{"formula": "VGeSi", "sg": "I4mm", "case": "on the lattice of WGeSi", "xc": "DFT-PBEsol", "basal-plane ρλ [10⁻¹⁶ Ω m²]": 11.46, "ρλ along the c-axis [10⁻¹⁶ Ω m²]": 14.94}
{"formula": "body-centered cubic Rb", "case": "(111) plane strained biaxially by +2.4%", "xc": "DFT-r2SCAN", "basal-plane ρλ [10⁻¹⁶ Ω m²]": 27.04, "ρλ along the c-axis [10⁻¹⁶ Ω m²]": 27.13, "strain energy per atom [meV/atom]": 1.652, "⟨σ∥⟩ (tension positive) [GPa]": 0.120}
{"formula": "hexagonal MgB₂", "xc": "DFT-PBEsol", "basal-plane ρλ [10⁻¹⁶ Ω m²]": 8.381, "ρλ along the c-axis [10⁻¹⁶ Ω m²]": 10.40}
{"formula": "CsCl-type RuTi", "case": "(001) plane strained biaxially by +1%", "xc": "DFT-PBE", "basal-plane ρλ [10⁻¹⁶ Ω m²]": 14.91, "ρλ along the c-axis [10⁻¹⁶ Ω m²]": 14.66, "strain energy per atom [meV/atom]": 4.050, "⟨σ∥⟩ (tension positive) [GPa]": 4.430}